First-principles data

DFT-r2SCAN run on AlB3N3As [Cm] finished: average distance from the As site to its 3 nearest neighbors = 2.003 Å